Formula; Symmetry; System; Functional; Remark; Result
gaseous GeMe2(OiPr); -; name: isopropoxodimethylgermanium; ωB97M-V//ωB97X-D3(BJ); not checked against measurements; adiabatic electron affinity 1.61 eV
isolated slab with 8 metal-atom layers built from bulk P21/c Hf₀.₅Zr₀.₅O₂ in the (1̄01) orientation; -; alternating Hf/Zr layers, coverage of 1 H₂O per 35 Å² surface cell on each side; r²SCAN+rVV10; "not checked against measurements; sensitive to the arrangement of H; the k-mesh can miss a band edge"; electron affinity (from the bulk band edge, mean of both faces) 2.70 eV
rock salt AlN with Mg on 8.33% of the cation sites and Ta on 4.17% of the cation sites; -; stress-free, one quasi-random Al42Mg4Ta2N48 cell; r²SCAN+rVV10; -; "effective coordination number of N 5.9; mean bond length of N 2.035 Å"
amorphous multicomponent oxide with In, Ga and Zn cations in a mole ratio of 10:1:1; -; "O atom (bonded to 2 In and 1 Ga; 1.96 Å from the defect) at interstitial H (charge -1; as a hydroxyl; nearest metals In at 2.6 Å, Ga at 2.7 Å, In at 2.7 Å, In at 3.1 Å and Zn at 3.2 Å)"; r2SCAN meta-GGA; "such values missed their lab check; a learned potential made the glass; metals trap two of the electrons, and in HSE06 such forms are almost never as stable as charge +1; includes a lasting rearrangement of the glass"; "quadrupole coupling C_Q of ¹⁷O 3.45 MHz; field-gradient asymmetry η 0.61"
SiGe (F-43m) at a substitutional Sb doping level of 2.2×10²⁰ cm⁻³ (Ge-site dopant fraction x = 0.926%); -; ordered alloy, periodic dopants in charge state q = 0, undoped lattice parameters from r2SCAN, w/o SOC; TASK on r²SCAN geometries; the same calculation in HSE06 missed its lab check; "optical effective mass (undoped host with as many electrons in rigid bands) 0.306 m_e; unscreened plasma energy (undoped host with as many electrons in rigid bands) 0.988 eV"
the gas-phase dissociative ionization e⁻ + CN → N⁺ + C + 2 e⁻; -; parent molecule: cyano radical; r²SCAN-D4//ωB97X-D3(BJ); not checked against measurements; thermochemical threshold energy at 0 K 22.38 eV
bixbyite In₂O₃; -; N on the O site neighboring Si on the In site (N_O–Si_In), charge +3, spin 1/2, on the In site with 6 O at a mean 2.19 Å, about C1 symmetry, nucleus: In with 6 O at 2.11 to 2.35 Å, 3.22 Å from the atom with the most spin; r²SCAN on HSE06 geometries; -; "quadrupole coupling eQVzz/h of ¹¹⁵In 224 MHz; net spin on the atom (in its Voronoi cell) 0.006 electrons"
gas-phase reaction Ru(TMM)(CO)₂ + N₂H₄ → Ru(NH₂)₂(TMM)(CO)₂; -; tmm: trimethylenemethane; transition-state theory with Eckart tunneling on PW6B95-D3(BJ)//ωB97X-D3(BJ); "the same calculation in ωB97M-V missed its lab check on rates; spin-contaminated; needs a change of spin, so may be far slower; may be far slower at low pressure; the pair may be trapped as a complex"; "log10 of the rate constant in cm³ molecule⁻¹ s⁻¹ (100 °C, singlet path, high-pressure limit) -39.0; log10 of the rate constant in cm³ molecule⁻¹ s⁻¹ (200 °C, singlet path, high-pressure limit) -33.8; log10 of the rate constant in cm³ molecule⁻¹ s⁻¹ (300 °C, singlet path, high-pressure limit) -30.4; log10 of the rate constant in cm³ molecule⁻¹ s⁻¹ (400 °C, singlet path, high-pressure limit) -27.9"
bare W(100); -; one impact of a neutral 15 eV He atom, incident along the normal, on a line that passes 1.16 Å from W at the top and 1.63 Å from W at the top, slab at 0 K, depths below the host's highest atom, negative above it; r²SCAN molecular dynamics; one trajectory, not a mean; "distance from the projectile to its nearest atom (at 18.7 fs) 1.48 Å; distance from the projectile to its nearest atom (at 23.7 fs) 1.35 Å; distance from the projectile to its nearest atom (at 26.7 fs) 1.23 Å; distance from the projectile to its nearest atom (at 30.2 fs) 1.41 Å; distance from the projectile to its nearest atom (at 43 fs) 1.48 Å; distance from the projectile to its nearest atom (at 52.6 fs) 2.82 Å"
amorphous Al2SiO5; -; reaction Al-O + HF → Al-F + H-O of one molecule with one Al-O bond, at one 1.7 Å bond picked for a low transition state and for a low product, with the attacked Al bonded to 4 O, and the leaving O to 2 Al at an angle of 126° to the bond; rev-vdW-DF2 on r²SCAN+rVV10 geometries; "the same calculation in r2SCAN+rVV10 missed its lab check on reaction energies; a learned potential made the glass; other bonds change too; the search is unsure in glasses with a metal; the molecule falls apart with no barrier; the attacked bond doesn't fully break"; reaction energy (from the free gas and the empty glass, negative if favourable) -1.87 eV
TiCuGe; Pnma; r2SCAN structure, axes b < a < c; r²SCAN + Boltzmann transport with a constant mean free path; this method missed its lab check; "ordinary weak-field Hall coefficient at 295 K (negative if electron-like) (field along a) 0.711 ×10⁻¹⁰ m³/C; ordinary weak-field Hall coefficient at 295 K (negative if electron-like) (field along b) 4.51 ×10⁻¹⁰ m³/C; ordinary weak-field Hall coefficient at 295 K (negative if electron-like) (field along c) 1.43 ×10⁻¹⁰ m³/C; ordinary weak-field Hall coefficient at 295 K (negative if electron-like) (averaged over directions) 2.22 ×10⁻¹⁰ m³/C"
gas-phase reaction Al(CH3)F2 → Al(CH3)F + F; -; -; ωB97M-V//PBE0-D3(BJ); not checked against measurements; reaction enthalpy at 298 K 662.8 kJ/mol
interstitial H in amorphous In-Ga-Zn oxide (In:Ga:Zn = 4:1:1); -; -; HSE06 hybrid DFT; "a learned potential made the glass; probably too shallow; leaves out levels buried in the valence band"; standard deviation over sites of the filled Kohn-Sham level of H (charge -1) 0.11 eV
low-density amorphous InGaZnO₄ (4.75 g/cm³); -; "Zn atom (bonded to 4 O; 3.70 Å from the defect) at an O vacancy holding two H (charge +2; as one H on metal and a hydroxyl; the missing O was bonded to 2 In and 1 Zn; nearest metals In at 2.0 Å, Zn at 2.5 Å, Zn at 2.8 Å, Zn at 3.7 Å and Ga at 4.0 Å)"; r2SCAN meta-GGA; "such values missed their lab check; a learned potential made the glass; includes a lasting rearrangement of the glass"; "quadrupole coupling C_Q of ⁶⁷Zn -17.0 MHz; field-gradient asymmetry η 0.78"
Ba-doped SrTiO₃ perovskite (3 Ba replacing Sr per 4 f.u.); -; lowest arrangement found, (001) film clamped to the lattice of SrVO3, space group P4mm; DD-PBE0 on r²SCAN+rVV10 geometries; "not checked against measurements; functionals give different forms of the perovskite cell; for one orientation of the dopants"; computed band gap 3.5 eV
amorphous InZnO_x (In/Zn = 1/3); -; "O atom (of a hydroxyl; neighbours Zn at 2.04 Å (which has 5 O), Zn at 2.10 Å (4 O), In at 2.32 Å (6 O); H at 0.970 Å; 0.97 Å from the defect) at interstitial H (charge +1; as a hydroxyl; nearest metals Zn at 2.4 Å, Zn at 2.4 Å, Zn at 2.4 Å, In at 2.5 Å and In at 2.7 Å)"; r2SCAN meta-GGA; "such values missed their lab check; a learned potential made the glass"; "quadrupole coupling C_Q of ¹⁷O -5.76 MHz; field-gradient asymmetry η 0.54"